Compound & Space group & System & Method & Result \\
\hline
TiIrCoAl & F-43m & Cu substituting for Ir, 1 in 8 & PBEsol & D(E) averaged from about 0.4 eV below to about 0.4 eV above E_F 0.505 states/eV per atom; net spin magnetization integrated over the cell 5.986 μB; largest atomic spin magnetic moment 0.913 μB \\
rocksalt titanium carbide & Fm-3m & Co atom occupying a Ti lattice site (Co_Ti), 1/16 substitution & PBEsol & D(E) averaged from about 0.4 eV below to about 0.4 eV above E_F 0.254 states/eV per atom \\
WMoCr & P3m1 & - & LDA & D(E) averaged from about 0.4 eV below to about 0.4 eV above E_F 0.641 states/eV per atom \\
Sr2MgAu3Al4 & P-4m2 & neutral Mg-on-Au antisite defect (Mg_Au) (4-fold site), 30 atoms per supercell & r2SCAN & D(E) averaged from about 0.4 eV below to about 0.4 eV above E_F 0.459 states/eV per atom \\
Hf2IrAl3 & R-3m & neutral Hf-on-Al antisite defect (Hf_Al), 24 atoms per supercell & r2SCAN & D(E) averaged from about 0.4 eV below to about 0.4 eV above E_F 0.647 states/eV per atom \\
InTeS & Cmcm & - & WC & D(E) averaged from about 0.4 eV below to about 0.4 eV above E_F 0.216 states/eV per atom \\
A15 Mo3Al & Pm-3n & Ru substituting for Mo, 1 in 24 & r2SCAN & D(E) averaged from about 0.4 eV below to about 0.4 eV above E_F 0.466 states/eV per atom \\
hcp Rb & P63/mmc & neutral Rb vacancy, 36-atom cell & PBEsol & D(E) averaged from about 0.4 eV below to about 0.4 eV above E_F 0.882 states/eV per atom \\
Ba3Al5 & P6_3/mmc & Ge atom occupying an Al lattice site (Ge_Al) (3-fold site), 1/20 substitution & WC & D(E) averaged from about 0.4 eV below to about 0.4 eV above E_F 0.477 states/eV per atom \\
ScTe & Fm-3m & - & PBEsol & D(E) averaged from about 0.4 eV below to about 0.4 eV above E_F 0.755 states/eV per atom \\
AlB2-type NbB2 & P6/mmm & - & rSCAN & D(E) averaged from about 0.4 eV below to about 0.4 eV above E_F 0.337 states/eV per atom \\
Nb3Si2 & P4/mbm & - & PBEsol & D(E) averaged from about 0.4 eV below to about 0.4 eV above E_F 0.595 states/eV per atom \\
Ba2CuGeSi2 & Fmmm & neutral Cu vacancy, 24-atom cell & r2SCAN & D(E) averaged from about 0.4 eV below to about 0.4 eV above E_F 0.356 states/eV per atom \\
MoPt2Cu & Cmmm & - & r²SCAN+SOC & D(E) averaged from about 0.4 eV below to about 0.4 eV above E_F 0.549 states/eV per atom \\
Sc3ZnAl3Si2 & P-62m & Au atom occupying a Zn lattice site (Au_Zn), 25% Au substitution & HSE06 & D(E) averaged from about 0.4 eV below to about 0.4 eV above E_F 0.373 states/eV per atom \\
Pt2AuCu & P6_3/mmc & Zn atom occupying a Cu lattice site (Zn_Cu), 12.5% Zn substitution & SG4 & D(E) averaged from about 0.4 eV below to about 0.4 eV above E_F 0.589 states/eV per atom \\